Calculated properties

decomposition of surface-bound CH₃N(C)CH₂CNCH to surface-bound CH₃N(C)CH₂CNC and hydrogen adatom on Co(0001)
functional: RPBE//rev-vdW-DF2
activation barrier from the adsorbed reactant: 0.29 eV

InGaZnO₄, lattice O atom given an initial recoil energy, layered, Ga/Zn-ordered structure, axes b < a < c, bonded to 1 Ga and 3 In, 182-atom cell at 0 K, kicked along [-1 0.76 0.51], 20° from pointing at a bonded neighbour, on a line that passes 0.8 Å from the In atom 2.1 Å ahead, one trajectory after a recoil of 29.7 eV
functional: r2SCAN meta-GGA
remark: not checked against measurements; may depend on the k-points and the cell's size
energy stored in the relaxed damage: 6.12 eV

thermal ALD of Mo5Si3 on Si-terminated Mo5Si3(110) from MoH2Cp2, then SiH4, then H2, doses: 10 Pa for 2 s then 100 Pa for 10 s then 100 Pa for 10 s, with 5 s purges
functional: a mean-field microkinetic model on optB88-vdW//rev-vdW-DF2 (worse than guessing on published processes)
remark: this model missed its lab check; the model has no sink for the precursor's carbon, so any that stays limits growth; no growth of Mo5Si3; that may be false, as this functional puts deposition too far uphill
net Mo growth per cycle (100 °C): 0.00 atoms/nm²
net Si growth per cycle (100 °C): 0.00 atoms/nm²

F in-diffusion at Si-terminated PtSi(011), b < a < c setting, least strongly bound atom of a 5.1 nm⁻² F adlayer (4/cell), the rest staying adsorbed, lowest-energy site ≤ 2.37 Å deep → lowest-energy site 2.37–4.73 Å deep
functional: RPBE + harmonic transition-state theory on rescaled rev-vdW-DF2 geometries and vibrations
remark: not checked against measurements
log10 of the rate constant in s⁻¹ (200 °C): -7.2
log10 of the rate constant in s⁻¹ (300 °C): -3.8
log10 of the rate constant in s⁻¹ (400 °C): -1.3

alpha-Al₂O₃, (La_Al–Mg_Al) defect complex, charge 0, spin 1/2, about C1 symmetry, nucleus: O with 2 Al at 1.87 to 1.92 Å, 1 Mg at 2.00 Å, 1 O at 2.12 Å and 1 La at 2.18 Å, 2.12 Å from the atom with the most spin
functional: HSE06 hybrid DFT
principal ¹⁷O hyperfine value (smallest in size): -6.83 MHz
principal ¹⁷O hyperfine value (middle in size): -7.30 MHz
principal ¹⁷O hyperfine value (largest in size): -215 MHz
core-polarization part of the isotropic ¹⁷O hyperfine coupling: 58.0 MHz

a-InGaZnO (In:Ga:Zn = 2:3:1), In atom (bonded to 4 O; to 5 O without the defect; 2.39 Å from the defect) at an O vacancy with one H 2.9 Å away (charge -1; as H on metal; the missing O was bonded to 2 In and 2 Ga; the metals nearest to the vacant site are Zn at 0.9 Å, In at 2.2 Å, In at 2.4 Å, Ga at 2.6 Å and Zn at 3.4 Å)
functional: r2SCAN meta-GGA
remark: such values missed their lab check, which had only other elements; a learned potential made the glass; metals trap two of the electrons, and in HSE06 such forms are almost never as stable as charge +1
quadrupole coupling C_Q of ¹¹⁵In: -125 MHz
field-gradient asymmetry η: 0.86

the product complex of the gas-phase abstraction MoH2(EtCp)2 + OH → MoH2(cyclo[C(CHCH3)CHCHCHCH])(EtCp) + H2O, doublet
functional: PBE0-D3(BJ)//ωB97X-D3(BJ)
remark: not checked against measurements
enthalpy at 298 K relative to the separated reactants: -145.6 kJ/mol

W–O bond cleavage in WO₂(OH)-OWO₂OH (a cluster model of WO₃) by H₃PO₄ in aqueous solution, 2 additional explicit water molecules, 1 M etchant, pathway in which the metal first binds the incoming group
functional: r2SCAN-D4/SMD//B3LYP-D4
remark: this method missed its lab check; the metal has fewer neighbors than in many solids, so may react far more easily than its film; the metal may hold too few waters; ωB97M-V's barriers on metals are below measured ones; forms with a further bridge, which can be much lower, were left out
Gibbs energy barrier at 25 °C (largest rise from the reactants or any minimum reached first, even off the path): 32.5 kJ/mol
log10 of the Eyring rate per bond in s⁻¹ (25 °C, 1 mol/L of etchant): 7.1

otherwise hydrogen-terminated Ge(001) 2x1 surface, reaction GeH3Cl(g) → GeH3* + Cl* (dissociative adsorption) at the two atoms of one dimer (bare Ge and bare Ge), periodic surface cell, 2.56 nm²
functional: HSE06-D3(BJ)//r2SCAN+rVV10
remark: not checked against measurements
adsorption energy before reaction (negative if bound): -0.76 eV
reaction energy (from the separated reactants to the product): -2.15 eV

zircon (ZrSiO₄), point defect B_Zr
functional: DD-RSH-CAM
remark: a charge may not be stable; this method missed its lab check on levels
zero phonon line (electron capture at charge 0): 5.56 eV
relaxation energy (electron capture at charge 0): 1.64 eV
mean phonon energy (electron capture at charge 0): 83 meV
lower bound on the Huang Rhys factor (electron capture at charge 0): 19.8
classical barrier to nonradiative capture (electron capture at charge 0): 2.34 eV
emission peak if radiative (electron capture at charge 0): 3.92 eV

a-InGaZnO (In:Ga:Zn = 2:1:3), In atom (with a share of the trapped electrons; neighbours O at 2.07, 2.21, 2.27 and 2.46 Å; nearest metal Zn at 2.55 Å; 1.76 Å from the defect) at an O vacancy (charge 0; the missing O was bonded to 1 In and 2 Zn; nearest metals Zn at 1.2 Å, In at 1.8 Å, Zn at 2.5 Å, Zn at 3.3 Å and Zn at 3.3 Å)
functional: r2SCAN ΔSCF
remark: not checked against measurements; a learned potential made the glass
core-level In 3d binding-energy shift (relative to its element's mean in the defect-free film): -0.22 eV

amorphous In-Ga-Zn oxide (In:Ga:Zn = 10:1:1), In atom (neighbours O at 2.05, 2.07, 2.09, 2.18 and 2.42 Å; nearest metal In at 3.17 Å; 3.77 Å from the defect) at interstitial H (charge +1; as a hydroxyl; nearest metals In at 2.8 Å, Zn at 2.8 Å, In at 2.9 Å, Ga at 3.4 Å and In at 3.7 Å)
functional: r2SCAN ΔSCF
remark: not checked against measurements; a learned potential made the glass; includes a lasting rearrangement of the glass; without the cell's charged background, about 0.2 eV higher per unit of positive charge
core-level In 3d binding-energy shift (relative to its element's mean in the defect-free film): -0.05 eV

HfSiO4 (I41/amd), La on Hf's site next to P on Si's site, charge -1, spin 1/2, about C1 symmetry
functional: PBEsol on HSE06 geometries
remark: this charge is never the stable one
net spin on all the Hf atoms: 0.06 electrons
net spin on all the La atoms: 0.00 electrons
net spin on all the O atoms: 0.47 electrons
net spin on all the P atoms: 0.45 electrons
net spin on all the Si atoms: 0.02 electrons

gas-phase ion-pair formation e⁻ + NbPhCl4 → NbCl4⁻ + Ph⁺ + e⁻
functional: ωB97M-V//ωB97X-D3(BJ)
remark: not checked against measurements; far from the other functionals
thermochemical threshold energy at 0 K: 7.38 eV

the gas-phase silylation RuCl4 + SiHCl3 → Ru(SiCl3)Cl3 + HCl
functional: CCSD(T)//ωB97X-D3(BJ)
remark: not checked against measurements; a ground state's spin is unsure; its basis overbinds saddles with such heavy atoms, so the barrier is probably too low
activation enthalpy at 298 K (from separated reactants, singlet path): 80.1 kJ/mol

amorphous In2O3, O atom (of a hydroxyl; neighbours In at 2.14 Å (which has 5 O), In at 2.28 Å (5 O), In at 2.34 Å (6 O); H at 1.027 Å; 1.03 Å from the defect) at interstitial H (charge +1; as a hydroxyl; nearest metals In at 2.6 Å, In at 2.7 Å, In at 2.7 Å, In at 2.9 Å and In at 2.9 Å), 1 eV broadening, energy scale calibrated to ZnO's measured peak
functional: LAK with a full core hole on r2SCAN geometries
remark: not checked against measurements; a learned potential made the glass
peak cross-section of the O K-edge absorption (1st of 2 peaks): 0.75 Mb
peak cross-section of the O K-edge absorption (2nd of 2 peaks): 1.52 Mb

wurtzite GaN (P63mc), Cd on Ga's site next to Ge on Ga's site, charge +1, spin 1/2, about C1 symmetry, nucleus: N with 3 Ga at 1.94 to 1.95 Å and 1 Cd at 2.27 Å, with the most spin
functional: HSE06 hybrid DFT
principal ¹⁴N hyperfine value (smallest in size): -6.39 MHz
principal ¹⁴N hyperfine value (middle in size): -6.42 MHz
principal ¹⁴N hyperfine value (largest in size): 75.6 MHz
core-polarization part of the isotropic ¹⁴N hyperfine coupling: -28.0 MHz

NiSi (Pnma, No. 62), randomly distributed substitutional Hf on Si sites, defect-to-lattice-site ratio 12.0:100, corresponding to 24% of the silicon positions
functional: DFT (PBEsol)
remark: the lattice partly rebuilt itself on relaxing; a cell changed shape, which a film might not allow; not fully relaxed
typical distance from Hf to the nearest Hf: 3.19 Å
typical distance from Hf to the nearest Si: 2.77 Å
typical distance from Hf to the nearest Ni: 2.55 Å
typical distance from Si to the nearest Si: 2.62 Å
typical distance from Si to the nearest Ni: 2.26 Å
typical distance from Ni to the nearest Ni: 2.47 Å

Al₃Hf (I4/mmm, No. 139), D0_22 phase at stoichiometry
functional: PBEsol + transition-state theory with r2SCAN vibrations
remark: the same calculation in r2SCAN missed its lab check on diffusion in compounds; a lower path may exist
Arrhenius activation energy at 300 °C of the net-transport (not tracer) diffusivity of Al (along c): 2.46 eV
log10 of the net-transport (not tracer) diffusivity of Al in cm²/s at 100 °C (along c): -34.5
log10 of the net-transport (not tracer) diffusivity of Al in cm²/s at 300 °C (along c): -22.9
log10 of the net-transport (not tracer) diffusivity of Al in cm²/s at 400 °C (along c): -19.7

ZnO (P6₃mc, No. 186), wurtzite-type, stretched along [21̄1̄3] with transverse and shear stresses relaxed to zero
functional: r2SCAN meta-GGA
strain energy (at 15% tensile strain): 92.8 meV/atom
strain energy (at 17.5% tensile strain): 123.2 meV/atom
strain energy (at 19% tensile strain): 143.0 meV/atom
strain energy (at 19.6% tensile strain): 149.7 meV/atom
strain energy (at 20% tensile strain): 155.0 meV/atom
strain energy (at 20.3% tensile strain): 158.9 meV/atom

a-InGaO (In:Ga = 1:2), nearest metal to an H on metal at an O vacancy holding one H (charge +1)
functional: r2SCAN ΔSCF
remark: not checked against measurements; a learned potential made the glass; without the cell's charged background, about 0.2 eV higher per unit of positive charge; some sites aren't minima in HSE06; some sites include a lasting rearrangement of the glass
core-level Ga 2p binding-energy shift (relative to its element's mean in the defect-free film, mean over 21 sites where that is Ga): 0.12 eV
core-level Ga 2p binding-energy shift (relative to its element's mean in the defect-free film, lowest of 21 sites where that is Ga): -0.46 eV
core-level Ga 2p binding-energy shift (relative to its element's mean in the defect-free film, highest of 21 sites where that is Ga): 0.45 eV
core-level Ga 2p binding-energy shift (relative to its element's mean in the defect-free film, mean over the 13 sites where it's bonded to 3 O and 1 H): 0.11 eV
core-level Ga 2p binding-energy shift (relative to its element's mean in the defect-free film, mean over the 8 sites where it's bonded to 4 O and 1 H): 0.14 eV

zincblende BN, (Be_B–Hᵢ) defect complex, charge -1, spin 1/2, about C3v symmetry, nucleus: N with 3 B at 1.51 to 1.54 Å and 1 Be at 1.68 Å, 1.84 Å from the atom with the most spin, mean of 3 alike
functional: HSE06 hybrid DFT
remark: this charge is never the stable one
isotropic ¹⁴N hyperfine coupling a: 27.5 MHz
axial ¹⁴N hyperfine coupling b (A∥ = a + 2b): 3.41 MHz
quadrupole coupling eQVzz/h of ¹⁴N: -1.89 MHz
field-gradient asymmetry η: 0.15
net spin on the atom (in its Voronoi cell): 0.061 electrons
net s spin on the atom (in its PAW sphere): 0.009 electrons

beta-Ga2O3 (C2/m), Re on Ga's site, charge +1, spin 3/2, on the Ga site with 6 O at a mean 2.00 Å, about Cs symmetry, nucleus: Re with 6 O at 2.00 to 2.06 Å, part of the defect and with the most spin
functional: HSE06 hybrid DFT
remark: transition-metal guests' couplings missed their lab check; the orbital term is left out, and may be large
axial ¹⁸⁷Re hyperfine coupling b (A∥ = a + 2b): 7.44 MHz

AlN, (Be_Al–Hᵢ) defect complex, μ_tot(q = -1) = 1 μB, μ_tot(q = -2) = 0 μB
functional: HSE06 + one-dimensional multiphonon theory
remark: one charge is never the lowest (negative U); the pair isn't bound at some charges; such values missed their lab check badly, and real capture can be far faster
direct multiphonon capture cross-section at 300 K (electron capture at charge -1): 3.7e-18 cm²
direct multiphonon capture cross-section at 150 K (electron capture at charge -1): 6.4e-19 cm²
direct multiphonon capture cross-section at 450 K (electron capture at charge -1): 1.1e-17 cm²
direct multiphonon capture coefficient at 300 K (electron capture at charge -1): 7.9e-11 cm³/s
activation energy of the capture cross-section near 300 K (electron capture at charge -1): 0.07 eV

atomic F adsorbed on Si-terminated TaSi2(10-12) precovered with 2.6 SiCl per nm², 1.53 nm² cell
functional: r2SCAN+rVV10//rev-vdW-DF2
remark: the same calculation in rev-vdW-DF2 missed its lab check on clean surfaces
adsorption energy (negative if bound): -4.98 eV
change in adsorption energy from the clean surface (positive if weaker): -0.05 eV

HfB₂ (P6/mmm, No. 191), V_Hf–C complex, 3 B neighboring C, with off-lattice displacement of host B
functional: r2SCAN meta-GGA
shortest C-B distance: 1.71 Å
distance of C from the nearest ideal B site (a vacated one): 0.01 Å
distance of C from the nearest vacated Hf site: 2.5 Å

α-cristobalite SiO2(101) with 4.9 single silanols per nm², band of the bend of OH bonded to Si (mixed with the motion of the slab's own bonds; Si-O stretch of OH bonded to Si; 2 modes per cell) at the reacting site before the step O-HfCl3* + H2O2 → O-HfCl2(OOH)* + HCl (earlier: HfCl4 binds at O-H and loses Cl as HCl), 1.6 nm² cell
functional: rev-vdW-DF2
remark: such values missed their lab check in r2SCAN+rVV10; less sure, as it couples to atoms that were held
harmonic wavenumber (intensity-weighted mean): 848 cm-1

H-terminated Si(111) with 5.2 H per nm² replaced by Cl, one impact of a neutral 50 eV Ar atom, vertical incidence, aimed 0.1 Å from the highest Si, line passing 0.10 Å from an H at z = +1.5 Å and 0.10 Å from an Si at z = 0 (z up from the top), slab 0 K, at the projectile's peak force
functional: r2SCAN molecular dynamics
remark: one trajectory, not a mean
force on the projectile: 28.1 eV/Å
distance from the projectile to the nearest H atom: 1.12 Å
depth of the projectile (below the host's highest atom, negative above it): -1.98 Å
kinetic energy of the projectile: 32.85 eV

pre-reactive complex of (CH₃)₃CNH₂ and Pt(acac)2 on the gas-phase protolysis path eliminating acacH to give Pt((CH₃)₃CNH)(acac), singlet; Hacac: acetylacetone (enol), acac: acetylacetonate
functional: PW6B95-D3(BJ)//ωB97X-D3(BJ)
remark: not checked against measurements; a run didn't converge
enthalpy at 298 K relative to the separated reactants: -27.8 kJ/mol

reaction Ti(N(CH3)2)2Cl2* + Si* → Ti(N(CH3)2)2Cl* + SiCl* on Si/Ti-terminated C54-TiSi2(131) (axes a < b < c)
functional: rev-vdW-DF2
remark: this method puts whole depositions too far uphill
reaction energy (each species adsorbed separately): 0.12 eV

TS3 for H2O-mediated Si-O bond rupture in Si(OSiH₃)F₂-OSiH₃, a cluster representing SiO₂, in aqueous solution, 4 further explicit waters, in pure water, associative path; at this point: 2 H transfers
functional: ωB97M-V/SMD//B3LYP-D4
Si-O Wiberg bond order (bond to the leaving group): 0.44
intrinsic atomic orbital charge on the central Si: 1.96 e
intrinsic atomic orbital charge on the leaving O: -0.92 e

Al₂O₃/Al₀.₂₅Ga₀.₇₅N(0001) stack, Ga atom (bonded to 4 N at 1.86 to 2.00 Å; 1.9 Å from the defect's centre; 1.6 Å into the Al0.25Ga0.75N from the interface at the N face (000-1) of Al0.25Ga0.75N) at an N dangling bond (backed by three Ga) (charge -1; 1.0 Å into the Al0.25Ga0.75N from the interface at the N face (000-1) of Al0.25Ga0.75N) in a stack
functional: r2SCAN ΔSCF on HSE06 geometries
remark: atoms' shifts narrowly missed their lab check; one small model of the interface; the glass has partly ordered
core-level Ga 2p binding-energy shift (relative to the same atom without the defect): -0.93 eV